α-cristobalite SiO2 (101) with silanol number αOH = 4.9 nm⁻² (single silanols), intact adsorbed Ta(OMe)5, adsorbed at a surface density of 0.61 × 10¹⁴ per cm² by r2SCAN on r2SCAN+rVV10 geometries -> shift of the vacuum level by the adsorbate (relative to the adsorbate-free surface) -0.34 eV